Calculated properties

Ge(100)-(2×1) with 0.5 ML OH and 0.5 ML H, one of each per dimer, every OH on the same side of the dimer row, reaction O-H* + MoO2Cl2 → O-MoO2Cl* + HCl (first ligand exchange), 1.28 nm² supercell / transition-state theory on r²SCAN+rVV10 (remark: this method missed its lab check on barriers) / log10(rate/s⁻¹) per free site from the gas at 1 Torr, 400 °C 4.1 / log10 k (s⁻¹) for barrier crossing from the adsorbed state, 100 °C 5.4 / log10 k (s⁻¹) for barrier crossing from the adsorbed state, 200 °C 7.0 / log10 k (s⁻¹) for barrier crossing from the adsorbed state, 300 °C 8.0 / log10 k (s⁻¹) for barrier crossing from the adsorbed state, 400 °C 8.7
α-cristobalite SiO2(101) functionalized with 4.9 NH2 groups per square nanometer, reaction N-H* + SiCl4 → N-SiCl3* + HCl (first ligand exchange), cell area 1.63 nm² / transition-state theory on HSE06-D3(BJ)//r²SCAN+rVV10 with a CCSD(T) cluster correction (remark: r2SCAN+rVV10 missed its lab check on barriers; the surface is metastable, as it has a lower form) / log10(r/s⁻¹) per free site from the gas at 1 Torr and 100 °C 1.6 / log10(r/s⁻¹) per free site from the gas at 1 Torr and 200 °C 1.4 / log10(r/s⁻¹) per free site from the gas at 1 Torr and 300 °C 1.3 / log10(r/s⁻¹) per free site from the gas at 1 Torr and 400 °C 1.2 / log10 k for the surface reaction of the adsorbed reactant (k in s⁻¹, 100 °C) 9.4 / log10 k for the surface reaction of the adsorbed reactant (k in s⁻¹, 200 °C) 10.1
4H-SiC(000-1) with all other sites capped by H, reaction C2H4(g) → C2H4* (addition to dangling bonds; one C atom bonds to the bare site) at a bare C atom, C-H at a neighbouring site, 0.98 nm² periodic surface cell / transition-state theory on ωB97M-V//r²SCAN+rVV10 with a CCSD(T) cluster correction (remark: r2SCAN+rVV10 missed its lab check on barriers) / log10(rate/s⁻¹) per free site from the gas at 1 Torr, 1100 °C 2.7 / log10(rate/s⁻¹) per free site from the gas at 1 Torr, 1350 °C 2.8 / log10(rate/s⁻¹) per free site from the gas at 1 Torr, 1600 °C 3.0
otherwise Cl-terminated Si(001)-(2×1), reaction GaCl3(g) → GaCl2* + Cl* (dissociative adsorption) at the two atoms of one dimer (bare Si and bare Si), 2.36 nm² supercell / transition-state theory on RPBE//r²SCAN+rVV10 (remark: r2SCAN+rVV10 missed its lab check on barriers; the saddle may be that of another motion) / log10(rate/s⁻¹) per free site from the gas at 1 Torr, 600 °C -0.1 / log10(rate/s⁻¹) per free site from the gas at 1 Torr, 800 °C 0.3 / log10(rate/s⁻¹) per free site from the gas at 1 Torr, 1000 °C 0.5
amorphous HfO2 surface with an OH density of 6.7 nm⁻², reaction O-HfCl3* + H2O → O-HfCl2(OH)* + HCl (co-reactant's ligand exchange; following O-H* + HfCl4 → O-HfCl3* + HCl; the grafted Hf is bonded to one O and one OH of the surface), 1.19 nm² supercell / transition-state theory on HSE06-D3(BJ)//r²SCAN+rVV10 (remark: r2SCAN+rVV10 missed its lab check on barriers; one patch of a glass that a learned potential made; the barrier may be largely the molecule's release from another site; the products lie above the transition state) / log10(rate/s⁻¹) per free site from the gas at 1 Torr, 200 °C 1.0 / log10(rate/s⁻¹) per free site from the gas at 1 Torr, 300 °C 1.2 / log10(rate/s⁻¹) per free site from the gas at 1 Torr, 400 °C 1.4 / log10 k (s⁻¹) for barrier crossing from the adsorbed state, 100 °C 0.7 / log10 k (s⁻¹) for barrier crossing from the adsorbed state, 200 °C 3.2 / log10 k (s⁻¹) for barrier crossing from the adsorbed state, 300 °C 4.8
clean Si(001)-(2×1) surface, reaction Ge2H6(g) → Ge2H5* + H* (dissociative adsorption) at neighbouring atoms of two dimers in one row (bare Ge and bare Ge), 2.36 nm² supercell / transition-state theory on rev-vdW-DF2//r²SCAN+rVV10 (remark: r2SCAN+rVV10 missed its lab check on barriers) / log10(rate/s⁻¹) per free site from the gas at 1 Torr, 400 °C 2.6 / log10(rate/s⁻¹) per free site from the gas at 1 Torr, 600 °C 2.2 / log10(rate/s⁻¹) per free site from the gas at 1 Torr, 800 °C 2.0 / log10(rate/s⁻¹) per free site from the gas at 1 Torr, 1000 °C 1.9 / log10 k (s⁻¹) for barrier crossing from the adsorbed state, 400 °C 9.6 / log10 k (s⁻¹) for barrier crossing from the adsorbed state, 600 °C 10.0
AlN(10-10) with every surface Al capped by one NH2 and every surface N by one H, reaction N-AlMe2* + N → N-AlMe(CH2)* + NH (hydrogen abstraction by a radical; following N-H* + AlMe3 → N-AlMe2* + CH4; the grafted Al is bonded to one N and one NH2 of the surface), cell area 0.93 nm² / transition-state theory on RPBE//r²SCAN+rVV10 (remark: not checked against measurements) / log10(r/s⁻¹) per free site from the gas at 1 Torr and 100 °C -1.5 / log10(r/s⁻¹) per free site from the gas at 1 Torr and 200 °C -0.1 / log10(r/s⁻¹) per free site from the gas at 1 Torr and 300 °C 0.8 / log10(r/s⁻¹) per free site from the gas at 1 Torr and 400 °C 1.5
InN(0001) 2×2 (N adatoms, H-covered), reaction In(CH3)3(g) + H* → In(CH3)2* + CH4(g) (exchange with a surface group; the molecule's C atom bonds to the surface group's H atom, and the rest of the molecule stays on the surface) at a surface N adatom, 1.30 nm² supercell / transition-state theory on r²SCAN+rVV10 (remark: not checked against measurements) / log10(rate/s⁻¹) per free site from the gas at 1 Torr, 400 °C -2.0 / log10(rate/s⁻¹) per free site from the gas at 1 Torr, 550 °C -1.5 / log10(rate/s⁻¹) per free site from the gas at 1 Torr, 700 °C -1.1 / log10 k (s⁻¹) for barrier crossing from the adsorbed state, 400 °C 4.4 / log10 k (s⁻¹) for barrier crossing from the adsorbed state, 550 °C 5.9 / log10 k (s⁻¹) for barrier crossing from the adsorbed state, 700 °C 7.0
NH2/NH-terminated β-Si3N4(0001) (6.0 NH2/nm², 6.0 NH/nm²), etch step (*N)2(*NH)SiH + HF(g) → (*N)2SiHF···*NH2 (HF adding across the Si-N back bond (to *NH)), cell area 1.50 nm² / transition-state theory on r²SCAN+rVV10 (remark: this method missed its lab check on barriers; a higher saddle may lie on the way) / log10(r/s⁻¹) for barrier crossing per vacant site from the gas at 1 Torr and 250 °C -1.8 / log10(r/s⁻¹) for barrier crossing per vacant site from the gas at 1 Torr and 600 °C -0.1 / log₁₀ of the surface reaction rate constant k (s⁻¹) from the adsorbed state at 25 °C -7.9 / log₁₀ of the surface reaction rate constant k (s⁻¹) from the adsorbed state at 250 °C 0.8 / log₁₀ of the surface reaction rate constant k (s⁻¹) from the adsorbed state at 600 °C 5.4
clean 2×1-reconstructed Si(001) surface with one Sb atom at the nearest like surface site to which the reaction site is not bonded, reaction PH3(g) → PH2* + H* (dissociative adsorption) at the two atoms of one dimer (bare Si and bare Si), 2.36 nm² supercell / transition-state theory on RPBE//r²SCAN+rVV10 (remark: r2SCAN+rVV10 missed its lab check on barriers) / log10(rate/s⁻¹) per free site from the gas at 1 Torr, 600 °C 2.1 / log10(rate/s⁻¹) per free site from the gas at 1 Torr, 800 °C 2.2 / log10(rate/s⁻¹) per free site from the gas at 1 Torr, 1000 °C 2.3
pristine anatase TiO2(101), ligand transfer O* + SO2Cl2 → O-SO2Cl* + Cl*, which hands Cl to a top Ti atom (originally bonded to 5 O), 1.55 nm² supercell / transition-state theory on RPBE//r²SCAN+rVV10 (remark: not checked against measurements) / log10(rate/s⁻¹) per free site, from the gas at 1 Torr and 150 °C -20.3 / log10(rate/s⁻¹) per free site, from the gas at 1 Torr and 250 °C -16.4 / log10(rate/s⁻¹) per free site, from the gas at 1 Torr and 350 °C -13.7